First-principles data

OH-terminated amorphous HfO<sub>2</sub> (6.7 OH nm⁻²), reaction O-[C3H9Si]* + ZnEt2 → O-ZnEt* + [C3H9Si]Et (ZnEt2 = diethylzinc) at a full inhibitor layer of (dimethylamino)trimethylsilane (bound by SiMe3(NMe2) + H* → SiC3H9* + C2H7N; 2.5 per nm²), A = 1.19 nm², P = 10 Pa / transition-state theory on ωB97M-V//r²SCAN+rVV10 (remark: not checked against measurements; one patch of a glass that a learned potential made; with estimated vibrations) / log10(k/s⁻¹) from the adsorbed state at 250 °C: -9.1